1. tetragonal K2Cd2SnP [P4/nmm, #129]: PBEsol smallest principal value of the phonon-limited resistivity tensor at 300 K 27.32 micro-ohm cm, resistivity anisotropy ρ_max/ρ_min 510.05, phonon contribution to the electrical resistivity at 77 K (Ziman formula) 9.34 micro-ohm cm, temperature coefficient of the phonon-limited resistivity at 300 K 0.34 % per K, Drude scattering time τ at 300 K 12.0 fs, PBEsol plasma energy 3.15 eV